DFT results

formula & space group & system & functional & calculated direct band gap [eV] \\
\hline
WMoS$_3$Se & P3m1, No. 156 & - & PBEsol0 & 2.340 \\
bismuth(III) sulfide & - & two-dimensional crystal & HSE06 hybrid DFT & 2.291 \\